Compound & Space group & Case & Functional & Remark & Conduction-band effective mass [m₀] \\
\hline
WMoTe4 & C2/m & +0.75% uniaxial strain along [010] & rev-vdW-DF2 & doubtful & 0.48 \\
magnesium zirconate & No. 99 & - & DFT (PBEsol) & - & 0.44 \\
Au3NaS2 & No. 12 & - & DFT (PBE) & - & 0.37 \\
sulvanite-type copper tantalum sulfide & - & - & rSCAN & - & 1.20 \\
MnRh2O4 & Fd-3m & +6.75% shear strain between [001] and [110] & DFT (PBE) & doubtful & 0.68 \\
ordered Ge0.25Sn0.75O2 & No. 47 & - & PBE+U & - & 0.16 \\
silicon tetrafluoride & No. 139 & at 2 GPa & MS2 & - & 0.59 \\
Cd2ZnS3 & C2 & +2% biaxial strain in the (001) plane & DFT (PBEsol) & - & 0.13 \\
antimony trisulfide & No. 12 & - & revPBE+D3(BJ) & doubtful: the k-points may have missed a band edge, or a crossing of bands & 0.18 \\
BiAsTa2O4S4 & - & 2D sheet, on the lattice of BiPTa2O4S4 & DFT (PBEsol) & - & 0.53 \\
HgSbSe2S & - & 2D sheet & DFT (r2SCAN) & - & 0.19 \\
gallium niobate & No. 65 & - & DFT (r2SCAN) & - & 0.66 \\
ZrGeSi2O8 & No. 12 & at 2 GPa & AM05 & - & 0.97 \\
Al2ScLaO6 & No. 44 & - & DFT (PBEsol) & - & 1.60 \\
Ca2SrF6 & No. 139 & +2% biaxial strain in the (001) plane, other dimensions held & DFT (PBE) & - & 0.55 \\
barium fluoride & No. 62 & on the lattice of PbF2 & DFT (LDA) & - & 0.66 \\